| compound | symmetry | method | theoretical bandgap energy [eV] |
|---|---|---|---|
| Li3SbS4 | I-42m | HSE06 | 3.35 |
| tetragonal Sc3RuLi2 | P4/mmm | HSE06 | 0.00 |